Simulation summary

r2SCAN meta-GGA gives the anti-K2NiF4-type Ca$_{4}$Bi$_{2}$O(100) surface (d$_{slab}$ = 7.1 Å) a surface formation energy of 1.0 J m-2.